Simulation summary

[DFT-PBEsol] CoRuSi₂ (P4/mmm, #123), 3 GPa: relative volume change = -1.149 %